{"formula": "silicon", "sg": "Fd3̄m, No. 227", "case": "substitutional W on the Si site at a perfect screw dislocation, Burgers vector 1/2⟨110⟩, line along ⟨110⟩, core structure: glide set, reconstructed with a double period, one defect per 15.4 Å of line", "xc": "r²SCAN", "remark": "this method missed its lab check", "defect–dislocation binding energy for q = 0, positive for attraction [eV]": 0.97, "defect–dislocation binding energy for q = -1, positive for attraction [eV]": 1.10}